| crystal | space group | functional | remark | energy of formation [eV per atom] |
|---|---|---|---|---|
| orthorhombic Sr₂BaSiO₅ | Fmmm, orthorhombic | SevenNet-0+D3(BJ) (machine-learned potential) | - | -3.0 |
| Mn2CoIn | F-43m | r²SCAN+rVV10 | not the ground state | 0.0 |
| hexagonal SnZnSr | P6₃/mmc, hexagonal | hybrid DFT (HSE06) | - | -0.6 |
| monoclinic MoNbHf₄C₆ | C2/m, monoclinic | DFT (r2SCAN) | - | -0.9 |
| tetragonal NbLaCa₂O₆ | I4/m, tetragonal | DFT (r2SCAN) | - | -3.2 |
| TiVC | R-3m | DFT-PBEsol | - | -0.6 |
| HfZrCN | Pmm2 | r²SCAN-L | - | -1.4 |
| orthorhombic Ga₃AsN₂ | Cmc2₁, orthorhombic | SOGGA | - | -0.4 |
| tetragonal GaInSc₂N₄ | P4mm, tetragonal | DFT-PBEsol | - | -1.0 |
| Cu3Co4Ge2 | P-3m1 | PET-OMat-S (machine-learned potential) | - | 0.0 |
| Ba2Ca2Au4As3P | Cm | PET-OMAD-S (machine-learned potential) | - | -0.9 |
| trigonal VHf₄S₆Se₄ | P3m1, trigonal | HSE06+D3(BJ) | doubtful: it includes the strain energy of another functional's geometry | -1.6 |
| rhombohedral Ga₂Zn₂O₅ | R3m, rhombohedral | DFT (LDA) | - | -2.0 |
| trigonal ZnHgCd₄Te₆ | P3m1, trigonal | MACE-MPA-0 (machine-learned potential) | - | -0.4 |
| tetragonal In₂AuTi | P4/mmm, tetragonal | MS-PBEl | - | -0.3 |
| triclinic GaAsS₃Se | P1, triclinic | SevenNet-l3i5 (machine-learned potential) | - | -0.2 |
| tetragonal Zn₂Cu₂Ca | I4/mmm, tetragonal | AM05 | - | -0.1 |
| trigonal Al₂ZrSi₂ | P3̄m1, trigonal | r²SCAN-L | - | -0.2 |
| rhombohedral BiLi₂CsBr₆ | R3̄, rhombohedral | PBEsol+D3(BJ) | doubtful: it includes the strain energy of another functional's geometry | -1.5 |
| Ti3W2Al | P4/mmm | PET-OMat-S (machine-learned potential) | - | -0.1 |
| orthorhombic K₃Rb₃Te₂F₂ | Fmmm, orthorhombic | DFT (r2SCAN) | - | -1.9 |
| orthorhombic Zr₃TaCN₃ | Pmm2, orthorhombic | vdW-DF | - | -1.6 |
| monoclinic Sc₄GeO₈ | C2/m, monoclinic | r²SCAN+D3(BJ) | doubtful: it includes the strain energy of another functional's geometry | -3.3 |
| Sc3Bi2AgSe8 | R3m | BEEF-vdW | - | -1.0 |